When HfHgSe2 in R-3m (on the lattice of HfHgS2) is calculated with vdW-DF3-opt1, the D(E) averaged from about 0.2 eV below to about 0.2 eV above EF is 0.159 states/eV per atom and the average vF is 3.439 10⁵ m/s. We ran hybrid DFT (HSE06) on rhombohedral Ga₄BSb₅ in R3m, #160 and found that its D(E) averaged from about 0.2 eV below to about 0.2 eV above EF is 0.024 states/eV per atom. We ran AM05 on Co3Al in Fm-3m and found that its D(E) averaged from about 0.2 eV below to about 0.2 eV above EF is 1.253 states/eV per atom, its average vF is 2.086 10⁵ m/s, its spin polarization near the Fermi level is -65.13 % and its largest atomic spin magnetic moment is 1.731 μB. We ran HSE12 on tetragonal LuScTe in P4/nmm, #129 and found that its D(E) averaged from about 0.2 eV below to about 0.2 eV above EF is 0.616 states/eV per atom.